Q: What does DFT-r2SCAN give for PoGa2S4 (space group I4/m)?
A: The ρ_calc is 4.544 g/cm3, the mean NN distance is 2.366 angstrom, the a-axis length is 7.524 angstrom, the c is 6.153 angstrom and the average bond length from Ga to its 4 closest atoms is 2.298 angstrom.

Task: estimate the DFT-r2SCAN result for Na2KPS4 (space group I-42m, No. 121).
Answer: ρ_calc 2.032 g/cm3, mean NN distance 2.389 angstrom, a-axis length 7.030 angstrom, c 8.081 angstrom and average of the 8 shortest interatomic distances from the K site 3.410 angstrom

Task: estimate the DFT-r2SCAN result for CsRbCd2Bi2 (space group P4mm, No. 99).
Answer: ρ_calc 6.250 g/cm3, mean NN distance 3.306 angstrom, a-axis length 5.052 angstrom, c 8.964 angstrom and average of the 4 shortest interatomic distances from the Cd site 3.065 angstrom

Task: estimate the DFT-r2SCAN result for Cu2Ge (space group P-62m, No. 189).
Answer: ρ_calc 8.414 g/cm3, mean NN distance 2.503 angstrom, a-axis length 7.032 angstrom, c 2.761 angstrom and mean distance between the Cu site and its first-shell neighbors 2.679 angstrom

Task: estimate the DFT-PBEsol result for NbAgCo4 (space group F-43m, No. 216).
Answer: ρ_calc 9.923 g/cm3, mean NN distance 2.480 angstrom, a-axis length 6.636 angstrom and average of the 6 shortest interatomic distances from the Co site 2.346 angstrom

Task: estimate the r²SCAN+D3(BJ) result for OI2 (space group I41/amd, No. 141).
Answer: ρ_calc 5.330 g/cm3, mean NN distance 2.081 angstrom, a-axis length 8.481 angstrom, c 9.349 angstrom and mean distance between the I site and its first-shell neighbors 2.081 angstrom

Task: estimate the DFT-r2SCAN result for HfNbSnC (space group P-3m1).
Answer: ρ_calc 10.06 g/cm3, mean NN distance 2.425 angstrom, a-axis length 3.303 angstrom, c 14.05 angstrom and average of the 12 shortest interatomic distances from the Sn site 3.159 angstrom

Q: What does r²SCAN+D3(BJ) give for Ti2SnSe6 (space group P-3m1, No. 164)?
A: The ρ_calc is 5.417 g/cm3, the mean NN distance is 2.602 angstrom, the a-axis length is 3.649 angstrom, the c is 18.30 angstrom and the average of the 6 shortest interatomic distances from the Ti site is 2.572 angstrom.

Experiment gives SrMoO4 (I41/a) a density of 4.662 g/cm³ (298 K) and a = 5.396, c = 12.023 Å (scheelite, 303 K, X-ray powder diffraction).
Task: estimate the DFT-r2SCAN result for scheelite-type strontium molybdate(VI).
Answer: ρ_calc 4.686 g/cm3, mean NN distance 1.909 angstrom, a-axis length 5.411 angstrom, c 11.98 angstrom and average bond length from Sr to its 8 closest atoms 2.598 angstrom

Q: What does DFT-r2SCAN give for HfPtPdZn (space group I-4m2, No. 119)?
A: The ρ_calc is 14.28 g/cm3, the mean NN distance is 2.792 angstrom, the a-axis length is 4.074 angstrom, the c is 7.640 angstrom and the average of the 12 shortest interatomic distances from the Hf site is 2.822 angstrom.

Task: estimate the DFT-r2SCAN result for strontium aluminum niobate (space group Fm-3m, No. 225) (+2% isotropic strain within the (001) plane).
Answer: ρ_calc 5.356 g/cm3, mean NN distance 2.097 angstrom, shortest bond length from O to its first coordination sphere 1.873 angstrom, maximum first-shell bond length around oxygen 2.008 angstrom and strain component in the direction normal to (001) -1.358 %

Measurements on PdS2 (phase not stated) find a density of 4.92 g/cm³ (phase prepared at 63 kbar, 1450 C, pycnometry).
Task: estimate the r²SCAN+rVV10 result for 1T-palladium disulfide (space group P-3m1, No. 164).
Answer: ρ_calc 5.390 g/cm3, mean NN distance 2.395 angstrom, a-axis length 3.558 angstrom, c 4.792 angstrom and average of the 3 shortest interatomic distances from the S site 2.395 angstrom

Task: estimate the DFT-r2SCAN result for InB4AsSb4 (space group R3m, No. 160).
Answer: ρ_calc 5.813 g/cm3, mean NN distance 2.277 angstrom, a-axis length 3.564 angstrom, c 56.08 angstrom and average of the 4 shortest interatomic distances from the B site 2.211 angstrom

Task: estimate the DFT-r2SCAN result for Ta3NbN4O4 (space group P1, No. 1).
Answer: ρ_calc 9.794 g/cm3, mean NN distance 2.019 angstrom, a-axis length 4.974 angstrom, b-axis lattice constant 5.037 angstrom, c 5.188 angstrom and average bond length from Ta to its 7 closest atoms 2.091 angstrom

Task: estimate the DFT-r2SCAN result for HfZrGe2Sb2 (space group Imma, No. 74).
Answer: ρ_calc 8.700 g/cm3, mean NN distance 2.834 angstrom, a-axis length 5.390 angstrom, b-axis lattice constant 5.390 angstrom, c 17.30 angstrom and average bond length from Hf to its 9 closest atoms 2.937 angstrom

When MgZn2 (η', distorted Ni2In (B8_2) type, P21/m) is measured, the density is 4.34 g/cm³ (density from lattice constants, precipitate in Al-Zn-Mg alloy, electron diffraction).
Task: estimate the DFT-r2SCAN result for C15 MgZn2 (space group Fd-3m, No. 227).
Answer: ρ_calc 5.350 g/cm3, mean NN distance 2.720 angstrom, a-axis length 7.275 angstrom and average of the 6 shortest interatomic distances from the Zn site 2.572 angstrom

Q: What does DFT-r2SCAN give for RbBiSeTe (space group R3m, No. 160)?
A: The ρ_calc is 5.834 g/cm3, the mean NN distance is 3.151 angstrom, the a-axis length is 4.454 angstrom, the c is 24.89 angstrom and the average of the 6 shortest interatomic distances from the Rb site is 3.562 angstrom.

As measured, unstrained Ir (Fm-3m) has a density of 22.4 g/cm³ (298 K, rounded value).
Task: estimate the DFT-r2SCAN result for fcc Ir (space group Fm-3m) (+0.8% uniaxial strain along [110]).
Answer: ρ_calc 22.38 g/cm3, mean NN distance 2.716 angstrom, shortest bond length from Ir to its first coordination sphere 2.716 angstrom, maximum first-shell bond length around iridium 2.740 angstrom and average lateral strain -0.183 %

Q: What does DFT-HSE06 give for CdPbTeO6 (space group P312, No. 149)?
A: The ρ_calc is 7.432 g/cm3, the mean NN distance is 2.003 angstrom, the a-axis length is 5.393 angstrom, the c is 4.819 angstrom and the average of the 6 shortest interatomic distances from the Pb site is 2.150 angstrom.

Task: estimate the DFT-r2SCAN result for Co2RhNi3Zn6 (space group Immm).
Answer: ρ_calc 9.258 g/cm3, mean NN distance 2.454 angstrom, a-axis length 4.053 angstrom, b-axis lattice constant 5.743 angstrom, c 12.16 angstrom and average bond length from Rh to its 8 closest atoms 2.526 angstrom

Task: estimate the DFT-r2SCAN result for RbGaGeBr6 (space group P312, No. 149).
Answer: ρ_calc 3.660 g/cm3, mean NN distance 2.682 angstrom, a-axis length 6.980 angstrom, c 7.605 angstrom and average of the 6 shortest interatomic distances from the Ga site 2.555 angstrom

Q: What does DFT-r2SCAN give for HfTaSi2CGe3 (space group Cm)?
A: The ρ_calc is 7.295 g/cm3, the mean NN distance is 2.237 angstrom, the a-axis length is 13.23 angstrom, the b-axis lattice constant is 3.690 angstrom, the c is 6.379 angstrom and the ∠(a, c) of the conventional cell is 109.3 deg.

Q: What does DFT-r2SCAN give for PtNiCu2 (space group I-4m2)?
A: The ρ_calc is 12.91 g/cm3, the mean NN distance is 2.576 angstrom, the a-axis length is 3.693 angstrom, the c is 7.186 angstrom and the shortest Pt–X distance (X any atom) is 2.576 angstrom.

As measured, RhB (P63/mmc) has a = 3.309, c = 4.224 Å (hexagonal).
Q: What does DFT-r2SCAN give for hexagonal rhodium monoboride?
A: The ρ_calc is 9.349 g/cm3, the mean NN distance is 2.132 angstrom, the a-axis length is 3.359 angstrom, the c is 4.134 angstrom and the average of the 6 shortest interatomic distances from the Rh site is 2.197 angstrom.

Q: What does DFT-r2SCAN give for Ga7P3AsSb3 (space group R3m, No. 160)?
A: The ρ_calc is 5.011 g/cm3, the mean NN distance is 2.449 angstrom, the a-axis length is 4.087 angstrom, the c is 70.17 angstrom and the average of the 4 shortest interatomic distances from the Ga site is 2.507 angstrom.

Q: What does DFT-r2SCAN give for K3Ta2AsO9 (space group P-3m1)?
A: The ρ_calc is 6.553 g/cm3, the mean NN distance is 2.078 angstrom, the a-axis length is 5.504 angstrom, the c is 6.744 angstrom and the average of the 6 shortest interatomic distances from the As site is 1.858 angstrom.

Experiment gives unstrained BNbO4 (zircon type, I41/amd) a density of 5.27 g/cm³ (X-ray density).
Task: estimate the DFT-r2SCAN result for BNbO4 (space group F-43m, No. 216) (+1% isotropic strain within the (001) plane).
Answer: ρ_calc 2.526 g/cm3, mean NN distance 1.524 angstrom, shortest bond length from O to its first coordination sphere 1.462 angstrom, maximum first-shell bond length around oxygen 1.462 angstrom and strain component in the direction normal to (001) -1.421 %

Q: What does DFT-r2SCAN give for CaCl4 (space group P-1, No. 2)?
A: The ρ_calc is 2.273 g/cm3, the mean NN distance is 2.469 angstrom, the a-axis length is 5.190 angstrom, the b-axis lattice constant is 7.540 angstrom, the c is 7.690 angstrom and the average of the 7 shortest interatomic distances from the Ca site is 2.818 angstrom.

Task: estimate the DFT-r2SCAN result for Pd2Fe7 (space group P-31m, No. 162).
Answer: ρ_calc 8.597 g/cm3, mean NN distance 2.543 angstrom, a-axis length 4.666 angstrom and c 6.185 angstrom

Q: What does DFT-r2SCAN give for Y4Hf3ZrPb4 (space group C2/m, No. 12)?
A: The ρ_calc is 9.445 g/cm3, the mean NN distance is 3.123 angstrom, the a-axis length is 6.194 angstrom, the b-axis lattice constant is 16.60 angstrom, the c is 6.194 angstrom and the ∠(a, c) of the conventional cell is 90.42 deg.

Q: What does DFT-r2SCAN give for ordered AlAs0.25Sb0.75 (space group Pmm2, No. 25)?
A: The ρ_calc is 4.107 g/cm3, the mean NN distance is 2.575 angstrom, the a-axis length is 4.282 angstrom, the b-axis lattice constant is 8.572 angstrom, the c is 6.038 angstrom and the average of the 4 shortest interatomic distances from the Al site is 2.622 angstrom.

Task: estimate the DFT-r2SCAN result for ordered In0.2Ga0.8Sb (space group Imm2, No. 44).
Answer: ρ_calc 5.543 g/cm3, mean NN distance 2.671 angstrom, a-axis length 4.393 angstrom, b-axis lattice constant 21.99 angstrom, c 6.217 angstrom and average of the 4 shortest interatomic distances from the Sb site 2.693 angstrom